DFT results

compound & space group & method & theoretical polarization switching field [MV/cm] \\
\hline
Mg$_{3}$WO$_{6}$ & R3, #146 & a switching path (energies and Berry phases in r2SCAN) & 57.7 \\
Ba$_{2}$MoO$_{5}$ & Pna2$_{1}$, #33 & a switching path (energies and Berry phases in r2SCAN) & 2.6 \\